Compound	Case	Theory	Remark	Mean cation Bader charge in cation plane 1 [e]	Mean cation Bader charge in cation plane 2 [e]	Mean cation Bader charge in cation plane 3 [e]	Mean cation Bader charge in cation plane 4 [e]	Mean cation Bader charge in cation plane 5 [e]	Mean cation Bader charge in cation plane 6 [e]
(111)-oriented polar orthorhombic Hf0.5Zr0.5O2 (space group Pca2_1) between short-circuited (0001)-oriented ruthenium electrodes	6 cation planes thick, ordered alloy, at +2% biaxial strain, hcp Ru strained to fit the film, abrupt single-domain model, polarization counted from cubic fluorite, planes counted from the interface that the polarization points away from	r2SCAN+rVV10	not checked against measurements	2.56	2.67	2.68	2.68	2.67	2.52
short-circuited TiN(111)/Hf0.5Zr0.5O2(001)/TiN(111) capacitor with a polar Pca2_1 film and Ti-terminated electrodes	8 cation planes thick, ordered alloy, rock-salt TiN strained to fit the film, abrupt single-domain model, polarization counted from cubic fluorite, polarized from bottom to top, with one O vacancy between cation planes 4 and 5 from the bottom, on a site that is fourfold in the bulk, one per 79 Å², neutral cell, planes counted from the interface that the polarization points away from	r2SCAN+rVV10	not checked against measurements; the film became distorted at an interface	2.19	2.67	2.67	2.54	2.59	2.63